First-principles data

Crystal & Symmetry & System & Theory & Computed energy of the lowest unoccupied state relative to the highest occupied state [eV] \\
\hline
HfZr2SnSe8 & P-3m1, no. 164 & neutral Sn on the Hf site, 48-atom supercell & HSE06+D3(BJ) & 0.039 \\